Computed values

When La1 Mg1 Se3 Te1 Y1 (Pnma, orthorhombic) is calculated with r²SCAN, the mass per unit volume is 4.60 g cm⁻³, the ΔE vs. competing phases is 56 meV per atom and the cohesive energy (E$_{coh}$) is 4.68 eV atom⁻¹.
When Ge1 N1 (P6$_3$/mmc, hexagonal) is calculated with r2SCAN+rVV10, the mass per unit volume is 5.49 g cm⁻³, the ΔE vs. competing phases is 210 meV per atom and the cohesive energy (E$_{coh}$) is 4.42 eV atom⁻¹.
We ran r²SCAN on As3 Rb2 Rh4 Si1 (P-4m2, tetragonal) and found that its mass per unit volume is 6.14 g cm⁻³, its ΔE vs. competing phases is 273 meV per atom, its cohesive energy (E$_{coh}$) is 4.10 eV atom⁻¹ and its density of states at the Fermi level is 0.40 per eV per atom.
We ran r2SCAN+rVV10 on Cs1 Mo3 Se3 (P6$_3$/m, hexagonal) and found that its mass per unit volume is 6.14 g cm⁻³, its ΔE vs. competing phases is -62 meV per atom and its cohesive energy (E$_{coh}$) is 4.68 eV atom⁻¹. Experimentally, it has a density of 6.15 g/cm³ (X-ray density).